Computed values

When a single Zn adatom on bare cubic TaN(100), distorted (unreacted with the surface) is calculated with r2SCAN+rVV10 (remark: this method missed its lab check; the slab's magnetism may be an artefact; a soft, vacancy-free slab, unlike the real crystal), the adatom binding energy E_b, free-atom reference (positive = bound) is 0.81 eV. When the gas-phase abstraction reaction of O atoms with IrH(CO)4 to give Ir(CO)4 and OH is calculated with CCSD(T)//ωB97X-D3(BJ) (remark: the same calculation in ωB97M-V missed its lab check on activation energies; strong spin-orbit coupling is left out; its basis overbinds saddles with such heavy atoms, so the barrier is probably too low), the TS enthalpy relative to isolated reactants (triplet surface, T = 298 K) is 3.0 kJ mol⁻¹. When W on the Sc site at the Σ11 (113)[1-10] symmetric tilt GB in L1_2 Al3Sc (solute coverage 1.81 atoms/nm²) is calculated with PBEsol + Landauer transport (remark: the same calculation in r2SCAN missed its lab check on pure metals' clean boundaries; may not be converged), the solute-induced increase in specific grain boundary resistance is -0.15 fΩ m², the specific resistance is 1.56 fΩ m², the average electron reflection coefficient is 47.3 % and the G/A (Landauer) is 0.3031 ×10¹⁵ S/m². We ran r2SCAN+rVV10 on the band of the antisymmetric Mo-Cl stretch of Cl bonded to Mo (one mode per cell) at the reacting site before the step O-MoCl4* + BEt3 → O-MoEtCl3* + BEt2Cl (earlier: MoCl5 binds at O-H and loses Cl as HCl) on α-cristobalite SiO2(101) with 4.9 single silanols per nm² (1.6 nm² cell) and found that its bond length averaged over the stretching bonds is 2.246 Å and its Cartesian force constant of the bonded pair projected onto the bond axis is 14.7 eV/Å².